Ag2CdPuO6 (R-3)
functional: r2SCAN meta-GGA
volume: 13 Å³/atom

Pu3Br3Cl5 (P-62m, no. 189)
functional: r2SCAN+rVV10
volume: 34 Å³/atom

Ba3Au2In4 (C2/m, no. 12)
functional: r2SCAN meta-GGA
volume: 31 Å³/atom

BaSr2 (I4/mmm, no. 139)
functional: r2SCAN meta-GGA
volume: 60 Å³/atom

Ba2TaN3 (Cmcm, no. 63)
functional: r2SCAN meta-GGA
volume: 21 Å³/atom

Sc2Zr4In3 (C2/m, no. 12)
functional: r2SCAN meta-GGA
volume: 23 Å³/atom

BaPrAgSe2S (Cmcm, no. 63)
functional: r2SCAN+rVV10
volume: 27 Å³/atom

TaPtB (Cmcm, no. 63)
functional: r2SCAN meta-GGA
volume: 13 Å³/atom

Ba3Sc2AmO9 (P-3m1)
functional: r2SCAN meta-GGA
volume: 15 Å³/atom

CsCrO3Cl (Pnma, no. 62)
functional: r2SCAN meta-GGA
volume: 22 Å³/atom

Tb2CBrCl (P3m1, no. 156)
functional: r2SCAN+rVV10
volume: 23 Å³/atom

C36H30As2N2O4Pd (P-1, no. 2)
functional: r2SCAN+rVV10
volume: 10 Å³/atom

La2In3Ge3 (Pmmm, no. 47)
functional: r2SCAN meta-GGA
volume: 24 Å³/atom

LaSbTe (Pnma, no. 62)
functional: r2SCAN+rVV10
volume: 31 Å³/atom

Rb3NdTm2O6 (C2/m, no. 12)
functional: r2SCAN meta-GGA
volume: 17 Å³/atom

ZnMnCr2F8 (C2/m, no. 12)
functional: r2SCAN+U
volume: 13 Å³/atom